First-principles data

- cubic CaSiO3 perovskite (Pm-3m), +1% uniaxial strain along [001]: AK13 ε∞ (isotropic average) 3.483, zero-frequency electronic refractive index (directional average) 1.866, linear birefringence (e-ray index minus o-ray index) 0.005; vs measured: unstrained CaSiO3 (phase not stated): refractive index = 1.62; unstrained CaSiO3 (wollastonite, triclinic, P-1): size of the birefringence = 0.014 (at 589 nm, natural mineral)
- triclinic Cu4Zn2Si2Se5S3 (P1), +6.75% shear strain between [001] and [100]: r2SCAN (remark: doubtful) ε∞ (isotropic average) 7.492, zero-frequency electronic refractive index (directional average) 2.737
- orthorhombic SrCdO2 (Pnma): r2SCAN+D4 (remark: doubtful) ε∞ (isotropic average) 4.485, zero-frequency electronic refractive index (directional average) 2.118
- monoclinic HgZn2Te3 (C2): PBEsol (remark: doubtful) ε∞ (isotropic average) 15.53, average κL at 300 K 0.878 W m-1 K-1, average lattice thermal conductivity of the isotopically pure crystal at 300 K 0.881 W m-1 K-1, zero-frequency electronic refractive index (directional average) 3.940
- rhombohedral BaSr2Y4O9 (R3): r2SCAN ε∞ (isotropic average) 3.722, zero-frequency electronic refractive index (directional average) 1.929, linear birefringence (e-ray index minus o-ray index) 0.015
- Rb2SeCl4IBr (I4mm): r2SCAN+D3(BJ)-ATM ε∞ (isotropic average) 3.836, zero-frequency electronic refractive index (directional average) 1.958, linear birefringence (e-ray index minus o-ray index) 0.226
- NiAs-type MgSe (P63/mmc): HLE16 ε∞ (isotropic average) 5.424, zero-frequency electronic refractive index (directional average) 2.329, linear birefringence (e-ray index minus o-ray index) -0.024; vs measured: MgSe (phase not stated): refractive index = 2.44 (at 589 nm); MgSe (rock-salt, Fm-3m): electronic permittivity = 5.95
- tetragonal ordered In0.6Ga0.4P (I-4m2): PBEsol (remark: doubtful) ε∞ (isotropic average) 11.28, average κL at 300 K 37.53 W m-1 K-1, basal-plane (⊥ c) lattice thermal conductivity at T = 300 K 43.00 W m-1 K-1, average lattice thermal conductivity of the isotopically pure crystal at 300 K 38.49 W m-1 K-1, zero-frequency electronic refractive index (directional average) 3.359
- monoclinic SiC3N4 (Pm): r2SCAN+D3(BJ) ε∞ (isotropic average) 5.346, zero-frequency electronic refractive index (directional average) 2.312
- hexagonal K3BO3 (P63/m): r2SCAN+D3(BJ)-ATM ε∞ (isotropic average) 1.986, zero-frequency electronic refractive index (directional average) 1.409
- tetragonal CdSiN2 (I-42d), at 15 GPa: PBEsol+U ε∞ (isotropic average) 5.628, zero-frequency electronic refractive index (directional average) 2.372, linear birefringence (e-ray index minus o-ray index) -0.066
- ZrSn2S2Se4 (P3m1): r2SCAN (remark: doubtful) ε∞ (isotropic average) 8.677, zero-frequency electronic refractive index (directional average) 2.946